First-principles data

The recoil ejection of Cl from the surface of initially bare amorphous HfO2, then modified (added HCl: 0.8 per nm²) (kick along the outward normal to the Cl atom, which has 1 Cl-Hf bond to the surface and is outermost, 1.19 nm² cell at 0 K) was studied in PBEsol on r²SCAN geometries (remark: not checked against measurements; a learned potential made the glass), where its rigid dissociation energy for loss of neutral Cl (no atoms relaxed) equals 5.64 eV.
The recoil ejection of F from the surface of HF-modified H-Si(110) (originally one H on each top Si, 4.8 HF/nm² added) (F knocked outward at 0° to the surface normal, no atom higher, 1 F-Si bond to the substrate, 1.25 nm² supercell at 0 K) was studied in HSE06 on r²SCAN geometries (remark: the same calculation in r2SCAN missed its lab check on differences between elements' cohesive energies), where its rigid dissociation energy for loss of neutral F (no atoms relaxed) equals 6.56 eV.